Simulation summary

P substituting for Al at the Σ3 (111)[1$\bar{1}$0] symmetric tilt grain boundary in RuAl with the CsCl structure, area per solute atom of 0.62 nm²
functional: GGA-PBEsol
remark: not checked against measurements
segregation energy at the most stable site, relative to a substitutional site in bulk RuAl (negative = favorable segregation): -0.08 eV